## SrRh2As2 (space group P21/c)
MACE-MPA-0 (machine-learned potential) results
compression modulus: 60 GPa

## CoPdNi2 (space group P3m1), (11-20) facet, t_film = 7.7 Å
HSE06 results
remark: doubtful: the run may have ended in a false, metastable or unconverged electronic or spin state
net spin moment: 1.05 Bohr magnetons per atom

## In2Ga4N5As (space group P3), neutral Vac_N defect (next to 3 Ga and 1 In), 36-atom simulation cell
r2SCAN results
average displacement of first-nearest-neighbor atoms away from the defect site: -0.043 angstrom
maximum change in position of a host atom: 0.220 angstrom

## GaAl2AsSb2 (space group Cm)
N12 results
E_f: -0.13 eV per atom

## Ba2MgAs2 (space group Cmc21), (100) facet, t_film = 4.5 Å
HSE12s results
computed minimum direct energy gap: 1.362 eV

## BeCdO2 (space group I-42d), (110) facet, t_film = 9.8 Å
HSE06 results
computed band gap: 3.14 eV

## Ni5Ga2Sb (space group I4/mmm), neutral Ga_Sb defect, 32-atom simulation cell
r2SCAN results
N(E) within ~0.4 eV of E_F: 0.538 states/eV per atom

## TiSi3C4 (space group Cm), (010) surface, 7.8 Å film
HSEsol results
computed minimum direct energy gap: 1.817 eV

## CaP2N4 (space group Cc), Mo substituting for P (site 2 of 2), 1 in 8
PBEsol results
remark: doubtful: two programs disagree under PBEsol
maximum site-projected spin moment: 0.419 μ_B

## In3Se4 (space group C2/m), (110) surface, 11.4 Å film
HSE06 results
work function: 4.51 eV

## La5ZnPb3 (space group P63/mcm), neutral Pb-on-Zn antisite, 36-atom cell, from the pure elements
PET-OMat-S (machine-learned potential) results
formation energy E_f: -0.47 eV

## Cs3CdH5 (space group I4/mcm), Ba_Cs defect (8-fold site), 1 out of 24
HSE06 results
computed width of the largest electronic gap close to E_F: 3.452 eV
computed electronic gap between occupied and empty levels: 0.000 eV

## RbSnCl3 (space group P21/m), (100) facet, t_film = 10.9 Å
PBEsol+D3(BJ) results
remark: doubtful: it includes the strain energy of another functional's geometry
surface energy γ: 0.21 J m-2

## Sc4Ru2GaSn (space group R-3m), As_Sn defect, 1 out of 4
HSE12s results
N(E) within ~0.4 eV of E_F: 0.400 states/eV per atom

## Nb16CuRh15 (space group I4/mmm)
PBEsol results
N(E) within ~0.4 eV of E_F: 0.846 states/eV per atom

## CuClI (space group C2/m), atomically thin sheet, 2L
PBEsol+DMFT results
largest persistent d-electron local moment in the paramagnet: 0.025 μ_B
max. d-shell μ_inst: 0.333 μ_B
quasiparticle mass enhancement 1/Z: 1.004